Computed values

DFT-PBEsol predicts that Cs2AgBiCl6 double perovskite [Fm-3m] (at 1 GPa) has an electron effective mass of 0.37 electron masses.
GLLB-SC gives YGaN2 [P3m1] an electron effective mass of 0.18 electron masses.
When SiC (α, wurtzite, P63mc) at ambient pressure is measured, the electron mass is 0.6 m_e. GFN1-xTB (tight binding) predicts that SiC [P3m1] (7.5 GPa) has an electron effective mass of 0.59 electron masses.
DFT-PBE gives normal spinel Mg2SnO4 [Fd-3m] an electron effective mass of 0.24 electron masses.
optB88-vdW gives HfSiC$_2$ [P3m1] an electron effective mass of 0.37 electron masses.
GLLB-SC predicts that SrFI [P4/nmm] has an electron effective mass of 0.47 electron masses.
DFT-PBE predicts that InAlP2 [P3m1] (remark: doubtful) has an electron effective mass of 0.14 electron masses.
PW91 gives ZrSiC$_2$ [P3m1] (uniaxial [11-20] strain of +1.2%) (remark: doubtful) an electron effective mass of 0.27 electron masses.
DFT (r2SCAN) gives 2H-Si$_{0.5}$Ge$_{0.5}$ (under biaxial strain of -0.8% in the (0001) plane) (remark: doubtful) an electron effective mass of 0.26 electron masses.
DFT-PBEsol predicts that calcite-type ScBO3 [R-3c] (at 3 GPa) has an electron effective mass of 1.37 electron masses.
DFT-PBEsol predicts that NaNGeO [R3m] has an electron effective mass of 0.29 electron masses.
optB88-vdW gives B1 LiCl an electron effective mass of 0.41 electron masses.